Computed values

Compound  Space group  Case  Theory  Remark  Electron band mass [m₀]  measured
gamma-GaSe  -  uniaxial strain ∥ [112̄0]: +1.5%, transverse dimensions constant  optB88-vdW  -  0.12  unstrained GaSe (hexagonal, P63/mmc): electron mass = 1.6 m_e (along c)
Pb3Be3S2Se4  Cm  +1.5% uniaxial strain along [010], other dimensions held  DFT-PBEsol  doubtful  0.78  -
YIn₃AlN₅  Imm2  in the unit cell of ScIn₃AlN₅  mBJ  -  0.23  -
Pb₂HfS₄  Pbam  -  DFT-PBEsol  doubtful  0.47  -
ZnP₂  Pna2₁  -  DFT-HSE06  -  0.47  -
C₂₈H₂₄N₂O₄S₄  P1̄  -  HSE06+D3  -  2.25  -
Cs₂GeClBr₃  Immm  -3% biaxial strain in (001), no Poisson relaxation  SCAN+rVV10  -  0.13  -
MgCdHg₄S₆  Cm  +0.8% uniaxial deformation along [100]  DFT-r2SCAN  -  0.10  -
CaSnTeO₆  P312  -  mBJ  -  0.60  -
LuAgSe₂  P4̄2₁m  -  TASK  -  0.48  -
BaSrHfS₄  Cmmm  -  vdW-DF3-opt2  doubtful  0.25  -
beta-PbO  Pbcm  +3.6% biaxial strain in the (100) plane, other dimensions held  r2SCAN+rVV10  -  0.37  -
Li₂HgSiSTe₃  Cm  -  DFT-HSE06  doubtful  0.18  -
Sb₆MoO₁₂  R3̄  -  DFT (LDA)  doubtful  1.31  -
GeH₃F₂NOS  P1̄  external pressure of 0.5 GPa  rVV10  doubtful  1.03  -
Sr₃SiO  Pnma  sheared by +2.25% between the [010] and [001] axes  DFT-r2SCAN  -  0.19  -